## VNbO4 (Cmmm), spins ferromagnetic
PBEsol results
net magnetic moment μ: 0.30 Bohr magnetons per atom

## NiAs-type CrTe (P63/mmc), +2.4% biaxial strain in the (11-20) plane, other dimensions held
PBE results
net magnetic moment μ: 1.82 Bohr magnetons per atom
experimental value: unstrained CrTe (NiAs type, P63/mmc): saturation moment per atom 1.23 μB

## Sm3InN (Pm-3m)
PBE results
net magnetic moment μ: 3.44 Bohr magnetons per atom

## CoScCa3O6 (R-3c, rhombohedral)
r2SCAN results
net magnetic moment μ: 0.00 Bohr magnetons per atom

## NiMnFe (I4mm, tetragonal)
PBEsol results
remark: not the ground state
net magnetic moment μ: 1.21 Bohr magnetons per atom

## Cu2MnBr6, sheet
PBEsol results
net magnetic moment μ: 0.33 Bohr magnetons per atom

## SrPbRu2O6 (Imm2)
r2SCAN results
net magnetic moment μ: 0.40 Bohr magnetons per atom

## MoBaP2O8 (C2/m, monoclinic), +2% [001] uniaxial strain
PBEsol results
net magnetic moment μ: 0.17 Bohr magnetons per atom

## SnVSe4 (P2/m, monoclinic)
rev-vdW-DF2 results
net magnetic moment μ: 0.00 Bohr magnetons per atom

## CrBr3 (R-3), -1.5% biaxial strain in the (0001) plane
LDA results
net magnetic moment μ: 0.75 Bohr magnetons per atom
experimental value: unstrained CrBr3 (BiI3 type, R-3): saturation moment per atom 0.75 μB (saturation magnetization, easy axis c)

## CaIrO3-type sodium nickel fluoride
PBEsol results
net magnetic moment μ: 0.40 Bohr magnetons per atom
experimental value: NaNiF3 (phase not stated): saturation moment per atom 0.0118 μB (in a saturating field, 77 K, weak ferromagnetic moment of canted antiferromagnet)

## Cu2MnO3 (Pmmn, orthorhombic)
PBE+U results
net magnetic moment μ: 0.00 Bohr magnetons per atom

## VMg4N4 (P-43m, cubic), under biaxial strain of +2.4% in the (001) plane
HSE06 results
net magnetic moment μ: 0.11 Bohr magnetons per atom

## Hf2TiSe6 (Immm)
PBE results
net magnetic moment μ: 0.07 Bohr magnetons per atom

## CuP2VSe6 (C2, monoclinic)
rSCAN results
net magnetic moment μ: 0.20 Bohr magnetons per atom

## Cu5Ni4Co (P-6m2, hexagonal), under biaxial strain of +3% in the (0001) plane
PBE results
net magnetic moment μ: 0.19 Bohr magnetons per atom

## LiFeAs (lithium iron arsenide) (P4/nmm, tetragonal), ↑↓↑↓ spin stacking of (001) planes
PBE results
net magnetic moment μ: 0.00 Bohr magnetons per atom

## Si2CrMo2N5 (R3m, rhombohedral)
r2SCAN results
remark: not the ground state
net magnetic moment μ: 0.30 Bohr magnetons per atom

## Cr2Cd3O7 (Cmcm, orthorhombic)
PBE+U results
net magnetic moment μ: 0.00 Bohr magnetons per atom

## CrTlF3 (Pm-3m, cubic)
PBE results
net magnetic moment μ: 0.80 Bohr magnetons per atom

## NiCoFe2B4 (Pm, monoclinic), (100) biaxial strain, ε∥ = -1.5%, ε⊥ = 0
PBE results
net magnetic moment μ: 0.15 Bohr magnetons per atom

## VScAs2 (R-3m, rhombohedral), under biaxial strain of +0.8% in the (0001) plane
PBEsol results
net magnetic moment μ: 0.41 Bohr magnetons per atom

## Na10EuSn12 (I-43m)
PBE+U results
net magnetic moment μ: 0.30 Bohr magnetons per atom

## FeMn2Te3 (R-3c, rhombohedral)
r2SCAN+rVV10 results
net magnetic moment μ: 1.63 Bohr magnetons per atom